DFT results

When Ca3SbN (space group No. 194) is calculated with r2SCAN meta-GGA, the D_calc is 3.67 g/cm3, the formation energy ΔEcp relative to the most competing phases is 11 meV/atom and the atomisation energy per atom is 4.00 eV/atom.